compound  space group  case  method  remark  result
interstitial O in amorphous In-Ga-Zn oxide (In:Ga:Zn = 2:3:1)  -  charge -2, as an oxide ion, with O bonded to Ga at 1.86 Å, Ga at 1.97 Å, Ga at 2.26 Å, In at 2.34 Å  r2SCAN  a learned potential made the glass  highest defect-mode frequency in the harmonic, fixed-host approximation 616 cm⁻¹; Bader charge on that O atom -1.32 e
quartz (silica)  P3<sub>2</sub>21  F<sub>O</sub>-As<sub>Si</sub> complex, in its lowest form at each charge  DD-r2SCAN  not checked against measurements  lowest principal value of the defect elastic dipole, q = -2, Fermi energy at the valence-band maximum (expansion positive) -2.7 eV; intermediate principal value of the force dipole tensor (elastic dipole, positive for dilation of the crystal) in the -2 charge state, E<sub>F</sub> at the valence band top 1.0 eV; maximum eigenvalue of the elastic dipole tensor P<sub>ij</sub> for q = -2 and E<sub>F</sub> = E<sub>VBM</sub> (positive = expansive) 8.4 eV
the reaction hfac* + HI* → Hhfac* + I* on Ru(0001)  -  Hhfac: hexafluoroacetylacetone (enol), hfac: hexafluoroacetylacetonate  harmonic transition-state theory on RPBE//rev-vdW-DF2  -  log₁₀(k_−1/s⁻¹), reverse step, per site with θ = 1 for each reacting adsorbate, T = 300 °C -2.1
Si at the Σ3 (112)[1-10] symmetric tilt grain boundary in fcc Al  -  substituting on the most compressed Al site, one solute atom per 0.78 nm²  r2SCAN  this method missed its lab check  segregation energy from substitutional solution in bulk aluminum (negative when the solute is bound) -0.22 eV
adsorbate-free Mo(110) surface  -  ordered monolayer of the carboxylic acid C12H24O2 (R-COOH → RCOO* + ½ H2, R = undecyl), 4.09 molecules per nm², 2 per cell  BEEF-vdW on rev-vdW-DF2 geometries  not checked against measurements  substrate workfunction (WF) before SAM deposition 4.80 eV
a free-standing (001) film of 6 cation layers cut from polar orthorhombic (Pca21) HfO2  -  polar axis c, with 1 H2O taken up on each face and 1 × (H⁺ taken off on the positive face and H⁺ added on the negative face) per 26 Å² cell  LDA on r2SCAN+rVV10 geometries  not checked against measurements; sensitive to the arrangement of H  electron potential energy in vacuum outside the positive polar surface minus that outside the negative one 1.30 eV
W(110) (clean surface)  -  reaction [C6H13S]* + Mo(CO)6 → [C6H13S]Mo(CO)5* + CO at a full inhibitor layer of hexanethiol (bound by HexSH → C6H13S* + ½ H2; 6.1 per nm²), 1.48 nm² cell  rev-vdW-DF2//r2SCAN+rVV10  not checked against measurements; other bonds change too; the separated products may be too high  energy of the separated products relative to the separated reactants 1.71 eV
an isolated pair of neutral Zr and Au atoms  -  lowest electronic state found, spin-unrestricted  scalar-relativistic r2SCAN  -  twice the total spin projection (2S_z) at 0.8 Å 1; twice the total spin projection (2S_z) at 0.9 Å 3; twice the total spin projection (2S_z) at 1 Å 3; twice the total spin projection (2S_z) at 1.1 Å 3; twice the total spin projection (2S_z) at 1.2 Å 3; twice the total spin projection (2S_z) at 1.3 Å 3
wz-AlN:In,La with 8.33% In and 8.33% La as percentages of all cation sites  -  stress-free, one quasi-random Al40In4La4N48 cell, single domain  r2SCAN+rVV10  this method missed its lab check  piezoelectric strain coefficient d<sub>33</sub> 6.3 pm/V; piezoelectric strain coefficient d<sub>31</sub> -2.7 pm/V; piezoelectric strain coefficient d<sub>15</sub> -5.4 pm/V; piezoelectric strain coefficient d33,f of a laterally clamped film, along c 4.51 pm/V
N_O in amorphous In-Ga-Zn-O (In:Ga:Zn = 1:3:2)  -  at an O site originally bonded to Ga at 1.85 Å, Ga at 1.87 Å, Ga at 1.89 Å  HSE06 (relaxed in HSE06)  a learned potential made the glass; not checked against measurements, and a related check on crystals missed; the RPA puts such levels lower in energy; one site in one model  E<sub>c</sub> − ε(+1/−1) 1.41 eV
amorphous Ga-Zn-O with Ga:Zn = 1:5  -  O atom (bonded to 4 Zn; 2.64 Å from the defect) at an O vacancy holding one H (charge +1; as H on metal; the missing O was bonded to 4 Zn; nearest metals Zn at 1.7 Å, Zn at 2.1 Å, Zn at 2.8 Å, Zn at 3.2 Å and Zn at 3.6 Å)  r2SCAN  such values missed their lab check; a learned potential made the glass; includes a lasting rearrangement of the glass  ¹⁷O QCC (C_Q) 1.72 MHz; EFG asymmetry parameter η 0.33
bare (0001) surface of α-Al<sub>2</sub>O<sub>3</sub>  -  C atom (bonded to 3 H and C; one of 2 alike) of intact adsorbed ZnEt2, coverage 0.73 per nm²  PBEsol ΔSCF on r2SCAN+rVV10 geometries  its lab check passed, but had no case like this; at best metastable, as a reacted form is lower  C 1s binding energy (referenced to the vacuum level of the adsorbate-free surface, calibrated to one measured line) 290.15 eV
Au  Fm-3m  cleavage through a sheet of In on Au sites in the (111) plane, 3.39 In per nm² or 1 per 4 primitive cells of the plane, neutral cell, cut between atomic planes 2.38 Å apart  PBEsol on rescaled r2SCAN geometries  not checked against measurements  relaxed W<sub>sep</sub> (total for the two surfaces) 1.69 J m-2
the gas-phase dissociative ionization e⁻ + VOCl → VO⁺ + Cl + 2 e⁻  -  -  r2SCAN-D4//ωB97X-D3(BJ)  not checked against measurements  thermodynamic energy threshold E<sub>thr</sub> at 0 K 11.88 eV
insertion WOF<sub>4</sub>(g) + SiCl<sub>2</sub>(g) → WO(SiCl<sub>2</sub>F)F<sub>3</sub>(g)  -  -  ωB97X-D3(BJ)  -  Hirshfeld (stockholder) charge of tungsten in the product 0.82 e; Hirshfeld (stockholder) charge of silicon in the product 0.31 e
intermediate species in the vapor-phase ligand exchange of Ga(C2H5)3 with AlCl3 producing Ga(C2H5)2Cl and Al(C2H5)Cl2  -  singlet, with both the old and the new bonds  PW6B95-D3(BJ)//ωB97X-D3(BJ)  not checked against measurements  enthalpy minus the summed enthalpies of the isolated reactants, all at 298 K -103.9 kJ/mol
gaseous Ru(acac)2(CO)  -  name: bis(acetylacetonato)(carbonyl)ruthenium  ωB97M-V//ωB97X-D3(BJ)  -  E(cation//cation) − E(cation//neutral) -0.33 eV
gallium-doped wurtzite Al<sub>0.75</sub>Sc<sub>0.25</sub>N (8.33% of cation sites)  -  (0001) film at +2% biaxial strain, one quasi-random Al32Sc12Ga4N48 cell  r2SCAN+rVV10  this method missed its lab check  squared thickness-mode coupling factor k_t² 23.3 %
Hacac adsorbed on Al-terminated θ-CuAl2(001)  -  Hacac: acetylacetone (enol)  detailed balance with unit sticking on rev-vdW-DF2  this method missed its lab check on binding energies  log10 of the desorption rate constant in s⁻¹ at 200 °C -1.3; log10 of the desorption rate constant in s⁻¹ at 300 °C 2.3; log10 of the desorption rate constant in s⁻¹ at 400 °C 4.8
Ga-substituted polar orthorhombic Hf<sub>0.5</sub>Zr<sub>0.5</sub>O<sub>2</sub> with Ga on 12.5% of cation sites and 3.12% of the O sites vacant to compensate it  -  (111) film at +2% biaxial strain, one quasi-random Hf14Zr14Ga4O62 cell, single domain, axis 1 the long one and 3 along the polarization as counted from fluorite  PBEsol  not checked against measurements; the polar phase is strongly distorted  stiffness matrix element C11 257 GPa; stiffness matrix element C22 333 GPa; stiffness matrix element C33 340 GPa; stiffness matrix element C23 114 GPa; stiffness matrix element C13 71 GPa; stiffness matrix element C12 104 GPa
bare Cu(111) slab  -  Ge atom (in Br2Ge; bonded to 2 Br, and to 3 Cu of the surface) of reacted GeBr4 (split into Br2Ge (on Cu) and 2 × Br (on Cu)), coverage 1.14 per nm²  PBEsol ΔSCF on r2SCAN+rVV10 geometries  its lab check passed, but had no case like this; a 3p hole stands in for the 3d one; other products may be lower  Ge 3d5/2 XPS peak position on a Fermi-referenced binding-energy scale calibrated with one measured line 29.66 eV
C segregant at the N-terminated Rh(111)/TiN(111) coincidence interface  -  one solute atom per 1.00 nm², matched at 16:13 surface cells, rotated by 13.9°, TiN strained by -0.4% and -0.4%  r2SCAN  not checked against measurements; an idealized interface, with no sites tried inside the TiN  E<sub>seg</sub>,min (from a bulk Rh interstitial site, negative if bound) -0.14 eV
the reaction CCHCH(C)O* → CCHCHC* + O* on Ir(211)  -  -  rev-vdW-DF2  -  C-O bond length in the transition state (breaking bond) 1.99 Å; transition-state imaginary-mode wavenumber with immobile slab atoms, sign dropped 367 cm⁻¹; total net Bader charge of the adsorbed species in the TS geometry -1.24 e; ΔZPE‡ (forward) -0.06 eV
zinc-blende gallium phosphide  F-43m  Va<sub>P</sub>-Va<sub>Ga</sub> complex, charge +1, spin 1/2, about Cs symmetry, nucleus: Ga with 4 P at 2.35 to 2.38 Å, 2.35 Å from the atom with the most spin  DD-PBE0 on HSE06 geometries  -  net spin within the atom's Voronoi cell 0.006 electrons
wurtzite AlN with La on 16.7% of the cation sites, with the dopants filling adjacent basal planes in turn  -  stress-free, Al40La8N48 cell, lowest unconstrained path found for polarization reversal in 48 formula units  HSE06 on r2SCAN+rVV10 geometries  the saddle is unconfirmed  calculated E<sub>g</sub> (at the transition state) 2.62 eV
amorphous phase of In-Ga-Zn-O with 3:1:1 cation stoichiometry  -  Ga atom (neighbours O at 1.86, 1.87, 1.93, 1.98 and 2.05 Å; nearest metal In at 3.00 Å), defect-free, quenched sample 2  r2SCAN ΔSCF  not checked against measurements; a learned potential made the glass  ΔBE(Ga 2p) relative to the Ga mean in the defect-free film -0.25 eV
second transition state in the aqueous cleavage of the Sn-O bond of Sn(OH)3-OSn(OH)2CH3 (a cluster model of a tin-oxo resist) by HF2⁻  -  3 further explicit waters, etchant at 1 mol/L, a path on which the metal first binds the new group; at this point: Sn-O breaks  ωB97M-V/SMD//B3LYP-D4  -  bond order (Wiberg) of the Sn–O linkage to the departing fragment 0.07; IAO atomic charge at the Sn centre 1.96 e; leaving O atom charge (IAO) -0.81 e
bare, unpassivated (100) TiN  -  surface N atom (bonded to 5 Ti, and to Si of the adsorbate; 0.3 Å above the adsorbate-free surface's top heavy atom) beside intact adsorbed Si2Cl6, coverage 0.86 per nm²  PBEsol ΔSCF on r2SCAN+rVV10 geometries  its lab check passed, but had no case like this; partly dissociated, with a bond stretched by over 18%  N 1s XPS peak position on a Fermi-referenced binding-energy scale calibrated with one measured line 397.48 eV; ΔBE(N 1s) vs. the substrate peak 0.05 eV
ZrIrSi  Pnma  r2SCAN structure, axes b < a < c  HSE06  -  ballistic-limit conductance per cross-sectional area, current crossing the (111) plane 0.395 ×10¹⁵ S/m²
splitting of chemisorbed SiH<sub>2</sub>Br<sub>2</sub> into adsorbed SiH<sub>2</sub>Br and a bromine adatom on Si-terminated TaSi<sub>2</sub>(10-12)  -  -  rev-vdW-DF2  this method missed its lab check; it probably has a faster way to split  intrinsic activation energy of the surface step, from the adsorbed reactant 0.18 eV; transition-state energy relative to the gas-phase reactant -0.81 eV
dysprosium oxide (Dy<sub>2</sub>O<sub>3</sub>)  Ia-3  C<sub>i</sub>  HSE06  a lower state may be missing; a further charge may be stable; this method missed its lab check  most positive stable charge state 4 e; q<sub>min</sub> (lowest stable charge state) -2 e
N on O's site in amorphous InGaZnO4 (cooled at 270 K/ps)  -  at an O site originally bonded to Ga at 1.90 Å, Ga at 2.04 Å, In at 2.12 Å, In at 2.30 Å  HSE06  a learned potential made the glass; not checked against measurements, and a related check on crystals missed; the RPA puts such levels lower in energy; one site in one model  E<sub>c</sub> − ε(+1/−1) 0.58 eV